Calculated properties

Within CCSD(T)//PBE0-D3(BJ), the gas-phase reaction AsH2(NEt2) → AsH2(NHEt) + C2H4 (remark: not checked against measurements) is found to have a reaction enthalpy at 298 K of 70.8 kJ/mol.

the gas-phase reaction Si(CH3)2(N(CH3)2)2 + cyclo[OSiH2OSiH2] → Si(CH3)2(N(CH3)2)(OSiH2OSiH2N(CH3)2) (second reactant: a molecular model of a siloxane ring of two Si; surface modeled: silica) was studied in PBE0-D3(BJ)//ωB97X-D3(BJ) (remark: not checked against measurements), where its enthalpy of reaction at 298 K equals -162.1 kJ/mol.

the gas-phase silylation RhCp(CO)2 + SiH4 → Rh(SiH3)(CO)2 + CpH was studied in PW6B95-D3(BJ)//ωB97X-D3(BJ) (remark: not checked against measurements), where its enthalpy of reaction at 298 K equals 124.6 kJ/mol.

Within ωB97M(2)//PBE0-D3(BJ), the gas-phase reaction MgI2 + NH3 → MgI(NH2) + HI (remark: not checked against measurements) is found to have a reaction enthalpy at 298 K of 137.9 kJ/mol.

Within CCSD(T)//ωB97X-D3(BJ), the gas-phase reaction between MoO<sub>2</sub>F<sub>2</sub> and HCHO yielding the addition product Mo(HCOO)(OH)F<sub>2</sub> (remark: not checked against measurements) is found to have an enthalpy of reaction at 298 K of 12.2 kJ/mol.

Within RPBE//PBE0-D3(BJ), the gas-phase reaction Al(CH3CH(CH2)CH3)F2 → Al(CH3CHCH2)F2 + CH3 (remark: not checked against measurements) is found to have a reaction enthalpy at 298 K of 284.4 kJ/mol.

the gas-phase reaction Mg(iBu)2 → MgH(iBu) + Me2C=CH2 was studied in CCSD(T)//PBE0-D3(BJ) (remark: not checked against measurements), where its reaction enthalpy at 298 K equals 87.4 kJ/mol.

the gas-phase reaction Si2H6 → SiH3SiH + H2 was studied in rev-vdW-DF2//PBE0-D3(BJ) (remark: not checked against measurements), where its reaction enthalpy at 298 K equals 222.9 kJ/mol.

the gas-phase reaction CH3CH(CH3)NCHCH3 → CH3CHCH3 + CH3CHN was studied in rev-vdW-DF2//PBE0-D3(BJ) (remark: not checked against measurements), where its reaction enthalpy at 298 K equals 306.3 kJ/mol.

Within CCSD(T)//ωB97X-D3(BJ), the gas-phase reaction TaF<sub>5</sub> + CH<sub>3</sub>OH → Ta(CH<sub>3</sub>O)F<sub>4</sub> + HF (remark: the same calculation in ωB97M-V missed its lab check on transition metals' reaction enthalpies) is found to have an enthalpy of reaction at 298 K of 0.9 kJ/mol.

the gas-phase reaction AlEt2Cl + NH3 → AlEt2(NH2) + HCl was studied in r²SCAN-D4//PBE0-D3(BJ) (remark: not checked against measurements), where its reaction enthalpy at 298 K equals 74.7 kJ/mol.

Within PW6B95-D3(BJ)//ωB97X-D3(BJ), the gas-phase reaction WCl5 + cyclo[NHSiH2NHSiH2] → W(NHSiH2NHSiH2Cl)Cl4 (second reactant: a molecular model of a silazane ring of two Si; surface modeled: silicon nitride) (remark: not checked against measurements; a structure keeps a stray imaginary mode; strong spin-orbit coupling is left out) is found to have an enthalpy of reaction at 298 K of -152.5 kJ/mol.